r2SCAN + Kubo-Greenwood on PBEsol geometries predicts that randomly distributed O interstitials in cobalt metal in P63/mmc (6.2 per 100 host sites, ferromagnetic initial configuration, static lattice, directionally averaged) (remark: not checked against measurements; this functional tends to overestimate metals' moments) has a spin-up residual resistivity (spin parallel to the initial moments) of 92 μΩ·cm and a spin-down residual resistivity (spin antiparallel to the initial moments) of 140 μΩ·cm.
PBEsol + Kubo-Greenwood predicts that antisite disorder in Os2Al3 in I4/mmm (long-range order parameter 0.00, where 1 is ordered and 0 random, begun with parallel moments, atoms at rest, averaged over directions) (remark: not checked against measurements; the lattice partly rebuilt itself on relaxing; a cell changed shape, which a film might not allow) has a spin-up residual resistivity (spin parallel to the initial moments) of 560 μΩ·cm and a spin-down residual resistivity (spin antiparallel to the initial moments) of 560 μΩ·cm.